GGA-PBE gives a nitrogen substitutional on oxygen (3-fold site) in magnesium titanate (MgTiO3) (space group C2/m, #12) (site fraction 1/18) a total magnetic moment per cell of 1 Bohr magnetons and a highest spin magnetic moment among all atomic sites of 0.670 Bohr magnetons.
vdW-DF gives a (1 1 0) slab of TiTaGe2Si2 (space group F222, #22) (8.4 Å thick film) a work function φ of 4.02 eV.
PET-OMat-S+D3(BJ) (machine-learned potential) predicts that a 2D sheet of ordered SnSe0.75S1.25 (space group Cm, #8) (1-layer) has a ΔH_f of -0.40 eV per atom.
GGA-PBEsol predicts that Si substituting for Sb in Ga2AsSb (space group P3m1) (1 in 9) has an energy of substitution of 0.59 eV.
GGA-PBEsol gives an aluminum substitutional on silicon in ordered Ge0.75Si0.25 (space group R3m, #160) (site fraction 1/7) a lattice parameter a of 3.975 angstrom, a unit cell dimension c of 19.60 angstrom, an average of the 4 shortest interatomic distances from the doping site of 2.465 angstrom and a ΔV/V (per-atom volumes) of 0.795 %.
r²SCAN gives an antimony substitutional on titanium in HfZr2TiO8 (space group I-4, #82) (site fraction 1/4) an energy of substitution of 7.03 eV.
PET-OMat-S (machine-learned potential) gives Li8Au4Ga2AsP (space group Pm, #6) a B_0 of 62 GPa.
rev-vdW-DF2 gives cerium tritelluride (CeTe3) (space group Cmcm, #63) a ΔH_f of -0.98 eV per atom.